Calculated properties

At the r²SCAN+D3(BJ) level, substitutional Ge on the Ga site (site 1 of 2) in Br6Ga2Pb (space group R3, No. 146) (1 in 8) shows a lattice parameter a of 6.934 angstrom, a lattice parameter c of 21.79 angstrom, a mean dopant-site bond length (CN = 4) of 2.518 angstrom and a ΔV/V (per-atom volumes) of 0.374 %. At the PBEsol level, Mg2RhAl4Ge2 (space group C2/m) shows a lattice parameter a of 5.736 angstrom, a b lattice parameter of 5.730 angstrom and a lattice parameter c of 10.14 angstrom. According to r2SCAN, substitutional Zn on the Mo site in Cr3Si-type AlMo3 (1 in 24) has a lattice parameter a of 4.947 angstrom, a mean dopant-site bond length (CN = 14) of 2.882 angstrom and a ΔV/V (per-atom volumes) of 0.065 %. According to HSE06, P substituting for Se in MgSe (space group P42/mnm) (1 in 16) has a lattice parameter a of 7.165 angstrom, a lattice parameter c of 4.280 angstrom, a mean dopant-site bond length (CN = 4) of 2.581 angstrom and a ΔV/V (per-atom volumes) of -0.256 %. At the r2SCAN level, substitutional Cu on the Pt site in PdPtSn4 (space group P4/mmm, No. 123) (1 in 4) shows a lattice parameter a of 4.577 angstrom, a lattice parameter c of 6.480 angstrom, a mean dopant-site bond length (CN = 8) of 2.781 angstrom and a ΔV/V (per-atom volumes) of -0.372 %. According to PBEsol, Hg2InRbTe4 (space group I222, No. 23) has a lattice parameter a of 7.323 angstrom, a b lattice parameter of 8.790 angstrom and a lattice parameter c of 9.228 angstrom. At the r2SCAN level, Nb2Ru3Ni3Al4 (space group P1) shows a lattice parameter a of 3.036 angstrom, a b lattice parameter of 6.707 angstrom and a lattice parameter c of 8.464 angstrom. According to r2SCAN, ScZn2 (space group P6/mmm) has a lattice parameter a of 4.307 angstrom and a lattice parameter c of 3.193 angstrom. At the r2SCAN level, substitutional Al on the Zn site in RhRuSnZn (space group F-43m, No. 216) (1 in 8) shows a lattice parameter a of 6.195 angstrom, a mean dopant-site bond length (CN = 8) of 2.653 angstrom and a ΔV/V (per-atom volumes) of -0.016 %. At the r2SCAN level, Ge6Pd4Sc5 (space group C2/m, No. 12) shows a lattice parameter a of 13.93 angstrom, a b lattice parameter of 9.773 angstrom and a lattice parameter c of 4.031 angstrom. At the r2SCAN level, substitutional Ge on the In site in AlIn2Sc3 (space group P4/mmm, No. 123) (1 in 8) shows a lattice parameter a of 3.153 angstrom, a lattice parameter c of 12.64 angstrom, a mean dopant-site bond length (CN = 12) of 3.084 angstrom and a ΔV/V (per-atom volumes) of -1.540 %. At the r2SCAN level, substitutional Sc on the Au site in L12-ordered Au3Cu (1 in 24) shows a lattice parameter a of 4.019 angstrom, a mean dopant-site bond length (CN = 12) of 2.835 angstrom and a ΔV/V (per-atom volumes) of 0.493 %.